| compound | space group | functional | result | expt. |
|---|---|---|---|---|
| Ti3CuPS4 | P2/m | r2SCAN | ρ 4.06 g/cc; formation energy with respect to competing phases 73 meV atom⁻¹; cohesion energy 4.96 eV per atom; electronic density of states at the Fermi level N(E_F) 0.42 per eV per atom | - |
| Nb3Co4As4 | Cmm2 | r2SCAN | ρ 7.61 g/cc; formation energy with respect to competing phases 54 meV atom⁻¹; cohesion energy 4.93 eV per atom | - |
| ZrYF7 | P2_1 | r2SCAN | ρ 3.73 g/cc; formation energy with respect to competing phases 19 meV atom⁻¹; cohesion energy 6.00 eV per atom | - |
| Ca6WH12 | R-3 | r2SCAN+rVV10 | ρ 3.03 g/cc; formation energy with respect to competing phases 154 meV atom⁻¹; cohesion energy 3.12 eV per atom | - |
| PtRuHo2 | Fm-3m | r2SCAN | ρ 13.18 g/cc; formation energy with respect to competing phases 51 meV atom⁻¹; electronic density of states at the Fermi level N(E_F) 0.38 per eV per atom | - |
| PdBa3O | R-3 | r2SCAN+rVV10 | ρ 5.56 g/cc; cohesion energy 4.03 eV per atom | - |
| CuHoSi | P6_3/mmc | r2SCAN | ρ 7.80 g/cc; formation energy with respect to competing phases -63 meV atom⁻¹; electronic density of states at the Fermi level N(E_F) 0.36 per eV per atom | - |
| ZnIr2B2 | I4/mmm | r2SCAN | ρ 14.13 g/cc; formation energy with respect to competing phases 134 meV atom⁻¹; cohesion energy 5.84 eV per atom; electronic density of states at the Fermi level N(E_F) 0.23 per eV per atom | - |
| NbSiP | P4/nmm | r2SCAN | ρ 5.54 g/cc; formation energy with respect to competing phases 16 meV atom⁻¹; cohesion energy 5.55 eV per atom; electronic density of states at the Fermi level N(E_F) 0.23 per eV per atom | - |
| IrBa | P4/nmm | PBE | ρ 8.71 g/cc; cohesion energy 4.43 eV per atom; electronic density of states at the Fermi level N(E_F) 1.44 per eV per atom | - |
| Ga2NiMg | Cmcm | r2SCAN | ρ 6.06 g/cc; formation energy with respect to competing phases -11 meV atom⁻¹; cohesion energy 3.35 eV per atom; electronic density of states at the Fermi level N(E_F) 0.33 per eV per atom | - |
| Ra2WO5 | Pnma | r2SCAN | ρ 9.11 g/cc; formation energy with respect to competing phases -27 meV atom⁻¹; cohesion energy 6.00 eV per atom | - |
| Cu2GeS3 | Imm2 | r2SCAN | ρ 4.45 g/cc; formation energy with respect to competing phases 11 meV atom⁻¹; electronic density of states at the Fermi level N(E_F) 0.04 per eV per atom | Cu2GeS3 (α, tetragonal): density 4.46 g/cm³ (experimental) |
| Ir4Rh6Os | C2/m | r2SCAN | ρ 17.10 g/cc; formation energy with respect to competing phases 0 meV atom⁻¹; cohesion energy 6.32 eV per atom; electronic density of states at the Fermi level N(E_F) 0.91 per eV per atom | - |
| InLi3K2S4 | P4_222 | PBEsol | ρ 2.61 g/cc | - |
| Bi3SnTi3La | Fmmm | r2SCAN | ρ 8.77 g/cc; formation energy with respect to competing phases 44 meV atom⁻¹; cohesion energy 4.03 eV per atom; electronic density of states at the Fermi level N(E_F) 0.53 per eV per atom | - |